{"compound": "Ni2Pd3", "space_group": "I4/mmm", "system": "element: Ni", "method": "r2SCAN, with a core hole", "mean Ni 2p3/2 binding energy with a core hole [eV]": 851.63, "range of the Ni 2p3/2 binding energies over the sites [eV]": 0.00}